DFT results

formula & system & theory & remark & oxygen-17 quadrupolar coupling C_Q [MHz] & EFG asymmetry parameter η \\
\hline
low-density amorphous InGaZnO$_4$ (5.24 g/cm³) & O atom (bonded to 2 Ga; 2.74 Å from the defect) at an O vacancy (charge +2; the missing O was bonded to 1 In, 1 Ga and 1 Zn; nearest metals In at 2.2 Å, Zn at 2.7 Å, Ga at 2.8 Å, Zn at 3.0 Å and Zn at 3.2 Å) & r2SCAN & such values missed their lab check; a learned potential made the glass & 4.48 & 0.58 \\